Computed values

Within DD-PBE0 on HSE06 geometries, the Sn_Ga–F_i pair in wurtzite GaN (charge +1, spin 1/2, about C1 symmetry, nucleus: Ga with 4 N at 1.92 to 1.97 Å, 1.94 Å from the atom with the most spin) is found to have a nuclear quadrupole coupling constant (NQCC) of gallium-69 of -16.1 MHz and a Voronoi spin population of the atom of -0.006 electrons.
Within PBEsol on HSE06 geometries, C_O in monoclinic Ga2O3 (charge -1, spin 1/2, on the O site with 3 Ga at a mean 1.87 Å, about Cs symmetry, nucleus: Ga with 6 O at 1.94 to 2.12 Å, 3.43 Å from the atom with the most spin) is found to have a nuclear quadrupole coupling constant (NQCC) of gallium-69 of 13.2 MHz and a Voronoi spin population of the atom of 0.000 electrons.